First-principles data

Calculations on lithium grain-boundary diffusion along the CSL Σ5 (210)[001] symmetric tilt boundary in face-centred cubic rhodium with RPBE (remark: the same calculation in r2SCAN missed its lab check) yield an Arrhenius activation energy for diffusion along [001], including any point-defect formation term of 1.35 eV, an Arrhenius activation energy for diffusion along [1-20], including any point-defect formation term of 1.75 eV, an activation energy difference relative to bulk diffusion, along the easiest direction of -1.88 eV and an effective boundary activation energy with segregation, Qgb + E_seg, minus the bulk activation energy (lowest-Q direction) of -2.12 eV.
With RPBE, we obtain for H diffusion along the Σ11 (113)[1-10] symmetric tilt grain boundary in fcc Cu (remark: the same calculation in r2SCAN missed its lab check) an Arrhenius activation energy for diffusion along [1-10], including any point-defect formation term of 0.25 eV, an Arrhenius activation energy for diffusion along [33-2], including any point-defect formation term of 0.29 eV, an activation energy difference relative to bulk diffusion, along the easiest direction of -0.06 eV and an effective boundary activation energy with segregation, Qgb + E_seg, minus the bulk activation energy (lowest-Q direction) of -0.14 eV.
Calculations on titanium grain-boundary diffusion along the CSL Σ5 (310)[001] symmetric tilt boundary in face-centred cubic iridium with r2SCAN (remark: this method missed its lab check) yield an Arrhenius activation energy for diffusion along [001], including any point-defect formation term of 2.51 eV.
With PBEsol, we obtain for P grain-boundary diffusion in the (11-24)[1-100] symmetric tilt GB of HCP Ru (remark: the same calculation in r2SCAN missed its lab check) an Arrhenius activation energy for diffusion along [1-100], including any point-defect formation term of 2.62 eV, an Arrhenius activation energy for diffusion along [22-4-3], including any point-defect formation term of 2.33 eV, an activation energy difference relative to bulk diffusion, along the easiest direction of -1.64 eV and an effective boundary activation energy with segregation, Qgb + E_seg, minus the bulk activation energy (lowest-Q direction) of -3.86 eV.